First-principles data

GaAl2P3 [Cmc21], (110) surface, 7.6 Å film by HSE06 hybrid DFT => theoretical smallest direct gap 2.675 eV
La2RuZn4 [#129], (100) slab, 3.5 Å film by r2SCAN meta-GGA => work function 3.82 eV
Sc2SiSe [#166] by DFT (PBEsol) => density of states within about 0.2 eV of the Fermi level 0.281 states/eV per atom, mean Fermi velocity 4.802 10⁵ m/s
CaMg6In4 [#187], Cd_In center (6-fold site), 1 in 12 by mTASK => density of states within about 0.4 eV of the Fermi level 0.289 states/eV per atom
URuB4 [Cmmm], (010) surface, 4.7 Å film by PBEsol+SOC => work function 3.39 eV
Pd2GeSi [#99] by DFT (PBEsol) => density of states within about 0.2 eV of the Fermi level 0.251 states/eV per atom, mean Fermi velocity 7.247 10⁵ m/s, shear modulus (Hill average) 48.37 GPa, Young's modulus (Hill average) 131.6 GPa, elastic constant C11 172.3 GPa, elastic constant C12 156.1 GPa
Y8FeGa2 [#12], (110) slab, 9.5 Å film by r2SCAN meta-GGA => density of states within about 0.2 eV of the Fermi level 1.109 states/eV per atom
Rb3LuF6 [#12], Cl_F center (3-fold site), 1 in 18 by r2SCAN+D3(BJ)-ATM => theoretical widest gap near the Fermi level 5.898 eV, theoretical gap between filled and empty levels 5.898 eV
MgVO3 [#63], Al_Mg center, 1 in 6 by HISS (remark: doubtful) => theoretical widest gap near the Fermi level 2.916 eV
tetragonal KBH4, (100) slab, 4.6 Å film by DFT-LDA => electron affinity 1.46 eV
Zr2TaFe, (110)-cut slab, about 9 Å thick, with Co for the outermost Fe by DFT (PBEsol) => work function 3.93 eV
Ti4Ag3 [#139], (110) slab, 10.2 Å film by r2SCAN meta-GGA => work function 3.86 eV